Simulation summary

tetragonal AgGa$_3$La [No. 107]; DFT (r2SCAN); lightness in the CIE L*a*b* color space 81; a* 2; CIELAB b* 3; CIELAB chroma C* 4
tetragonal BiLa$_2$Pt$_2$ [No. 127]; r²SCAN+rVV10; lightness in the CIE L*a*b* color space 74; a* 3; CIELAB b* -3; CIELAB chroma C* 4
tetragonal Mn$_2$TiZr [No. 123]; DFT (r2SCAN); lightness in the CIE L*a*b* color space 71; a* 3; CIELAB b* -1; CIELAB chroma C* 3
hexagonal B$_2$CaLaPd$_8$ [No. 191]; DFT (r2SCAN); lightness in the CIE L*a*b* color space 80; a* 0.00; CIELAB b* 2; CIELAB chroma C* 2
tetragonal BCo$_2$HfSi [No. 107]; DFT (r2SCAN); lightness in the CIE L*a*b* color space 76; a* 1; CIELAB b* 6; CIELAB chroma C* 6
tetragonal Fe$_2$InTi [No. 123]; DFT (r2SCAN); lightness in the CIE L*a*b* color space 76; a* 3; CIELAB b* 5; CIELAB chroma C* 6
tetragonal P$_4$Rh$_2$Sr [No. 139]; DFT (r2SCAN); lightness in the CIE L*a*b* color space 71; a* -3; CIELAB b* 4; CIELAB chroma C* 5
tetragonal CaGeRh [No. 129]; DFT (r2SCAN); lightness in the CIE L*a*b* color space 76; a* -7; CIELAB b* 11; CIELAB chroma C* 13